First-principles data

ωB97M-V//ωB97X-D3(BJ) run on gaseous Ru(OH)2, name: dihydroxoruthenium finished: Ru 5s share of the extra electron's orbital in the relaxed anion = 55 %, Ru 4d share of the extra electron's orbital in the relaxed anion = 40 %, O 2p share of the extra electron's orbital in the relaxed anion = 4 %, root-mean-square radius of the extra electron's orbital in the relaxed anion = 1.8 Å